First-principles data

r2SCAN with HSE06 band edges gives the RhSn2–4H-SiC (0001) interface (remark: this method failed its lab check) an Ec − EF at the interface of 1.62 eV and an EF − Ev at the interface of 1.51 eV.
r2SCAN with HSE06 band edges predicts that the HfSn–Ga2AsP (001) interface (remark: this method failed its lab check) has an Ec − EF at the interface of 0.91 eV and an EF − Ev at the interface of 0.90 eV.